Task: estimate the HSE06 on r2SCAN geometries result for an H atom (neighbours Ga at 1.54 Å (which has 3 O); nearest O at 2.70 and 2.80 Å) at an O vacancy holding one H (charge -1; as H on metal; the missing O was bonded to 2 In and 1 Ga; nearest metals In at 1.8 Å, Ga at 2.1 Å, In at 2.4 Å, In at 3.5 Å and Ga at 3.5 Å) in a-InGaZnO4 obtained at a quenching rate of 270 K ps⁻¹ (remark: such values missed their lab check, which had only other elements; a learned potential made the glass; it may ionize in a larger cell; metals trap two of the electrons, and in HSE06 such forms are almost never as stable as charge +1).
Answer: NQCC C_Q for ²H 0.081 MHz and EFG asymmetry parameter η 0.01